[r²SCAN] Co2AsTe2, isolated sheet: E_vac − E_F = 4.70 eV
[r²SCAN+rVV10] WRuNi2 [I-4m2], (100) surface, 5.5 Å film: E_vac − E_F = 4.77 eV
[PBEsol] orthorhombic Ca2CuO3 (dicalcium cuprate) [Immm], (100) surface plane, 6.5 Å thick film: E_vac − E_F = 2.83 eV
[PBEsol] BaSrF2, (11-20) slab, around 9 Å in thickness, indices relative to the ordered structure's axes, outermost Ba exchanged for Ra: E_vac − E_F = 2.20 eV
[HISS] Ca3Mg3In2Ga, (10-10) film, about 14 Å thick (on the ordered crystal's own axes), with Sr for the outermost Ca: E_vac − E_F = 2.96 eV
[HSEsol] orthorhombic Sc6Ru5Sn(001) slab [Immm], 6.8 Å thick film: E_vac − E_F = 4.04 eV
[optPBE-vdW] ScPdGa, (001) slab, thickness ≈ 8 Å, Si substituted for the outermost Ga: E_vac − E_F = 4.57 eV
[rev-vdW-DF2] Ti2Te2P [R-3m], sheet, 1 layer: E_vac − E_F = 5.13 eV
[HSE06] monoclinic Y4CuIn(001) slab [P21/m], 8.4 Å thick film: E_vac − E_F = 3.71 eV
[PBEsol] CaCl2-type platinum dioxide(110) slab, 12.7 Å thick film: E_vac − E_F = 6.77 eV
[HSE06] hexagonal NbNi2(10-10) slab [P63/mmc], 8.2 Å thick film: E_vac − E_F = 4.17 eV
[HSE06] orthorhombic Mg2Pd5Al(100) slab [Pbam], 10.8 Å thick film: E_vac − E_F = 4.05 eV
[r²SCAN] orthorhombic Pd3Au4(010) slab [Immm], 3.9 Å thick film: E_vac − E_F = 5.19 eV
[r²SCAN+rVV10] hexagonal Zr3CoAl3Sn2(10-10) slab [P-62m], 18.1 Å thick film: E_vac − E_F = 3.82 eV
[r²SCAN] Au4Ag7Sb [C2/m], (100) surface, 13.0 Å film: E_vac − E_F = 4.40 eV
[HSE06] tetragonal BaSr4Zn(101) slab [P4/mmm], 11.6 Å thick film: E_vac − E_F = 2.48 eV
[N12] rhombohedral Ta7Cr6(10-11) slab [R-3m], 12.6 Å thick film: E_vac − E_F = 3.82 eV
[HSE06] GdPtP, (11-20) slab, film thickness ~10 Å: E_vac − E_F = 4.01 eV
[PBEsol] tetragonal V7Ge(100) slab [I4/mmm], 4.2 Å thick film: E_vac − E_F = 4.50 eV
[HSE06] cubic Ba2Sr6Au(111) slab [Fm-3m], 21.1 Å thick film: E_vac − E_F = 2.51 eV
[r²SCAN] Ti6C2O [P42/mnm], (001) surface, 18.3 Å film: E_vac − E_F = 3.15 eV
[r²SCAN] orthorhombic YScGe2(010) slab [Pmc21], 16.7 Å thick film: E_vac − E_F = 3.52 eV
[r²SCAN+SOC] orthorhombic AuCu5(100) slab [Cmmm], 9.2 Å thick film (remark: doubtful: the k-mesh, or the interpolation on it, may be too coarse): E_vac − E_F = 4.59 eV
[vdW-DF-cx] Ti2SnN, (11-20) slab, around 8 Å in thickness, indices relative to the ordered structure's axes, outermost Sn exchanged for Pb: E_vac − E_F = 3.28 eV